Computed values

[harmonic transition-state theory on optB88-vdW//rev-vdW-DF2] the reaction Si2H6* → 2 SiH3* on Mo(321) precovered with 3.6 N(CH3)2 per nm², 1.11 nm² cell (remark: the same calculation in rev-vdW-DF2 missed its lab check on clean surfaces' barriers; an adsorbed state may be short-lived; only a state on top of the layer, and a chemisorbed one may have been missed; it may split as it lands; the layer rearranges into a higher form than its reference, and a lower one may exist; getting through the layer probably has a higher barrier; only an estimate, as no saddle converged): log10(k1/s⁻¹), forward step, T = 200 °C = 7.6, log10(k1/s⁻¹), forward step, T = 300 °C = 8.0, log10(k1/s⁻¹), forward step, T = 400 °C = 8.3
[optB86b-vdW on r2SCAN geometries] Ta in #136, Be interstitial migration (remark: not checked against measurements; activation energies built on it missed their lab check): migration barrier in all three dimensions = 0.89 eV